[LDA on r2SCAN+rVV10 geometries] T-phase (P4mm) BaTiO3 (001) layer between two grounded Al (001) contacts, 16 cation planes thick, ending in TiO2 below and BaO above, fcc Al strained to fit the film, started as one domain, polarized away from the top interface (remark: the same calculation in HSE06 missed its lab check; an electrode reconstructed; carriers spilled into the film in r2SCAN+rVV10, so barriers and fields reflect a pinned band edge, not the interface): electron barrier height for polarization directed away from the interface = -0.45 eV, EC − EF at the interface that the polarisation points towards = -0.15 eV, p-type SBH (polarization away from the interface) = 2.21 eV, Schottky barrier for holes ΦBp (P toward the contact) = 1.91 eV